First-principles data

With r²SCAN+rVV10 shifted to the HSE06 gap, we obtain for KAgClF (P63mc) a refractive index at long wavelengths of 1.67, an electronic permittivity of 2.80, a refractive index at 589 nm of 1.70, a birefringence at long wavelengths of 0.090, a birefringence at 589 nm of 0.102 and a Abbe number of 30.
Calculations on Sr3SnAt2 (Immm) with r²SCAN shifted to the HSE06 gap + spin-orbit coupling yield a refractive index at long wavelengths of 3.21, an electronic permittivity of 10.3, a refractive index at 589 nm of 2.96, a birefringence at long wavelengths of 0.376, a birefringence at 589 nm of 0.252 and an onset of direct absorption at 1 per μm of 0.48 eV.
With r²SCAN+rVV10 shifted to the HSE06 gap, we obtain for Zr6CI12 (R-3) a refractive index at long wavelengths of 3.07, an electronic permittivity of 9.42, a refractive index at 589 nm of 3.23, a birefringence at long wavelengths of 0.072, a birefringence at 589 nm of 0.110 and an onset of direct absorption at 1 per μm of 0.75 eV.
With r²SCAN+rVV10 shifted to the HSE06 gap, we obtain for ordered Na0.5Li0.5Br0.5Cl0.5 (P6_3mc) a refractive index at long wavelengths of 1.62, an electronic permittivity of 2.63, a refractive index at 589 nm of 1.64, a birefringence at long wavelengths of 0.008, a birefringence at 589 nm of 0.009 and a Abbe number of 43.
Calculations on Mn2V2O7 (P2_1/c) with r²SCAN+U shifted to the HSE06 gap yield a refractive index at long wavelengths of 2.24, an electronic permittivity of 5.04, a refractive index at 589 nm of 2.44, a birefringence at long wavelengths of 0.103, a birefringence at 589 nm of 0.126 and an onset of direct absorption at 1 per μm of 2.72 eV.
Calculations on Pb3TiO5 (P21) with r²SCAN shifted to the HSE06 gap yield a refractive index at long wavelengths of 2.23, an electronic permittivity of 4.97, a refractive index at 589 nm of 2.32, a birefringence at long wavelengths of 0.063, a birefringence at 589 nm of 0.074 and a Abbe number of 18.
Calculations on Li3Cr2VO6 (C2/m) with r²SCAN+U shifted to the HSE06 gap yield a refractive index at long wavelengths of 2.05, an electronic permittivity of 4.20, a refractive index at 589 nm of 2.11, a birefringence at long wavelengths of 0.235, a birefringence at 589 nm of 0.313 and a Abbe number of 17.
Calculations on Fr2MoF5 (P4/mmm) with r²SCAN+U shifted to the HSE06 gap yield a refractive index at long wavelengths of 1.56, an electronic permittivity of 2.43, a refractive index at 589 nm of 1.57, a birefringence at long wavelengths of 0.006, a birefringence at 589 nm of 0.005 and a Abbe number of 55.
Calculations on K2AgMnBr5 (Cmc2_1) with r²SCAN+U+rVV10 shifted to the HSE06 gap yield a refractive index at long wavelengths of 1.84, an electronic permittivity of 3.37, a refractive index at 589 nm of 1.88, a birefringence at long wavelengths of 0.011, a birefringence at 589 nm of 0.013 and a Abbe number of 29.
Calculations on SrWF6 (R-3) with r²SCAN+U shifted to the HSE06 gap yield a refractive index at long wavelengths of 1.49, an electronic permittivity of 2.22, a refractive index at 589 nm of 1.51, a birefringence at long wavelengths of 0.013, a birefringence at 589 nm of 0.025 and an onset of direct absorption at 1 per μm of 6.15 eV.
Calculations on LaAgAsF (P4/nmm) with r²SCAN shifted to the HSE06 gap yield a refractive index at long wavelengths of 3.56, an electronic permittivity of 12.7, a refractive index at 589 nm of 4.69, a birefringence at long wavelengths of 0.596, a birefringence at 589 nm of 0.756 and an onset of direct absorption at 1 per μm of 0.48 eV.
With r²SCAN+rVV10 shifted to the HSE06 gap, we obtain for Na2PbUSe4 (P2/m) a refractive index at long wavelengths of 2.52, an electronic permittivity of 6.37, a refractive index at 589 nm of 2.76, a birefringence at long wavelengths of 0.237, a birefringence at 589 nm of 0.402 and an onset of direct absorption at 1 per μm of 2.30 eV.
With r²SCAN shifted to the HSE06 gap, we obtain for Ba2SrY2Cu2PtO10 (C2/m) a refractive index at long wavelengths of 2.03, an electronic permittivity of 4.13, a refractive index at 589 nm of 2.08, a birefringence at long wavelengths of 0.106, a birefringence at 589 nm of 0.126 and a Abbe number of 30.
With r²SCAN+U shifted to the HSE06 gap, we obtain for ZnFe2O4 (R3m) a refractive index at long wavelengths of 2.16, an electronic permittivity of 4.69, a refractive index at 589 nm of 2.26, a birefringence at long wavelengths of 0.051, a birefringence at 589 nm of 0.063 and a Abbe number of 15. Experiment gives ZnFe2O4 (franklinite, Fd-3m) a refractive index of 2.36 (at 671 nm, approximate, Li light, natural mineral).
With r²SCAN shifted to the HSE06 gap, we obtain for RbK2OsO4 (I-4m2) a refractive index at long wavelengths of 1.90, an electronic permittivity of 3.62, a refractive index at 589 nm of 1.97, a birefringence at long wavelengths of 0.335, a birefringence at 589 nm of 0.400 and an onset of direct absorption at 1 per μm of 2.79 eV.
Calculations on Rb8Br5Cl3 (R-3m) with r²SCAN+rVV10 shifted to the HSE06 gap yield a refractive index at long wavelengths of 1.58, an electronic permittivity of 2.50, a refractive index at 589 nm of 1.60, a birefringence at long wavelengths of 0.001, a birefringence at 589 nm of 0.001 and a Abbe number of 42.
With r²SCAN+U shifted to the HSE06 gap, we obtain for Cu3Mo4O12 (R-3) a refractive index at long wavelengths of 4.18, an electronic permittivity of 17.5, a refractive index at 589 nm of 2.27, a birefringence at long wavelengths of 0.880, a birefringence at 589 nm of 0.272 and an onset of direct absorption at 1 per μm of 0.34 eV.
With r²SCAN shifted to the HSE06 gap, we obtain for Ca3Cd(CO3)4 (R32) a refractive index at long wavelengths of 1.65, an electronic permittivity of 2.71, a refractive index at 589 nm of 1.66, a birefringence at long wavelengths of 0.168, a birefringence at 589 nm of 0.177 and a Abbe number of 56.
Calculations on AST zeolite SiO2 (Fm-3m) with r²SCAN shifted to the HSE06 gap yield a refractive index at long wavelengths of 1.34, an electronic permittivity of 1.80, a refractive index at 589 nm of 1.35, a Abbe number of 85, an onset of direct absorption at 1 per μm of 9.14 eV and a calculated onset above band gap of 1.86 eV. In the lab, SiO2 (amorphous) shows a refractive index of 1.46 (infrared). In the lab, SiO2 (phase not stated) shows an electronic permittivity of 2.3 (square of refractive index).
Calculations on InSnF3 (Cmc21) with r²SCAN+rVV10 shifted to the HSE06 gap yield a refractive index at long wavelengths of 2.14, an electronic permittivity of 4.59, a refractive index at 589 nm of 2.32, a birefringence at long wavelengths of 0.225, a birefringence at 589 nm of 0.354 and a Abbe number of 7.3.
With r²SCAN+rVV10 shifted to the HSE06 gap, we obtain for C12H9BrN2 (P-1) a refractive index at long wavelengths of 1.94, an electronic permittivity of 3.78, a refractive index at 589 nm of 2.06, a birefringence at long wavelengths of 0.630, a birefringence at 589 nm of 0.782 and a Abbe number of 8.5.
Calculations on Na3LaPu2Se6 (C2/m) with r²SCAN+rVV10 shifted to the HSE06 gap yield a refractive index at long wavelengths of 2.30, an electronic permittivity of 5.31, a refractive index at 589 nm of 2.46, a birefringence at long wavelengths of 0.202, a birefringence at 589 nm of 0.294 and an onset of direct absorption at 1 per μm of 2.49 eV.
Calculations on UOBr3 (P4_2/mnm) with r²SCAN+rVV10 shifted to the HSE06 gap yield a refractive index at long wavelengths of 2.04, an electronic permittivity of 4.16, a refractive index at 589 nm of 2.14, a birefringence at long wavelengths of 0.166, a birefringence at 589 nm of 0.224 and an onset of direct absorption at 1 per μm of 3.12 eV.
Calculations on CaBi2O(BO3)2 (Pnma) with r²SCAN shifted to the HSE06 gap + spin-orbit coupling yield a refractive index at long wavelengths of 2.10, an electronic permittivity of 4.41, a refractive index at 589 nm of 2.17, a birefringence at long wavelengths of 0.126, a birefringence at 589 nm of 0.144 and a Abbe number of 20.
With r²SCAN+U shifted to the HSE06 gap, we obtain for ZrMoO4 (C2/m) a refractive index at long wavelengths of 2.36, an electronic permittivity of 5.58, a refractive index at 589 nm of 2.42, a birefringence at long wavelengths of 0.361, a birefringence at 589 nm of 0.314 and an onset of direct absorption at 1 per μm of 1.71 eV.
Calculations on Ba2VO4 (Pnma) with r²SCAN+U shifted to the HSE06 gap yield a refractive index at long wavelengths of 1.94, an electronic permittivity of 3.75, a refractive index at 589 nm of 1.99, a birefringence at long wavelengths of 0.046, a birefringence at 589 nm of 0.037 and an onset of direct absorption at 1 per μm of 2.58 eV.
With r²SCAN+rVV10 shifted to the HSE06 gap, we obtain for ordered CsGaTe0.5S1.5 (Cm) a refractive index at long wavelengths of 2.09, an electronic permittivity of 4.35, a refractive index at 589 nm of 2.17, a birefringence at long wavelengths of 0.158, a birefringence at 589 nm of 0.185 and a Abbe number of 17.
Calculations on RuAsP (P2/m) with r²SCAN shifted to the HSE06 gap yield a refractive index at long wavelengths of 4.03, an electronic permittivity of 16.3, a refractive index at 589 nm of 5.04, a birefringence at long wavelengths of 0.486, a birefringence at 589 nm of 0.837 and an onset of direct absorption at 1 per μm of 1.54 eV.
Calculations on RbNa2AuO2 (Pnnm) with r²SCAN shifted to the HSE06 gap yield a refractive index at long wavelengths of 1.87, an electronic permittivity of 3.51, a refractive index at 589 nm of 1.94, a birefringence at long wavelengths of 0.104, a birefringence at 589 nm of 0.121 and a Abbe number of 18.
With r²SCAN+rVV10 shifted to the HSE06 gap, we obtain for TlAs4O6Br (P6/mmm) a refractive index at long wavelengths of 2.03, an electronic permittivity of 4.12, a refractive index at 589 nm of 2.09, a birefringence at long wavelengths of 0.128, a birefringence at 589 nm of 0.143 and a Abbe number of 25.
Calculations on C13H12N2O2 (Cc) with r²SCAN+rVV10 shifted to the HSE06 gap yield a refractive index at long wavelengths of 1.78, an electronic permittivity of 3.16, a refractive index at 589 nm of 1.84, a birefringence at long wavelengths of 0.157, a birefringence at 589 nm of 0.195 and a Abbe number of 17.
With r²SCAN+rVV10 shifted to the HSE06 gap, we obtain for YbBr2 (Pbcn) a refractive index at long wavelengths of 1.86, an electronic permittivity of 3.44, a refractive index at 589 nm of 1.91, a birefringence at long wavelengths of 0.035, a birefringence at 589 nm of 0.046 and a Abbe number of 18.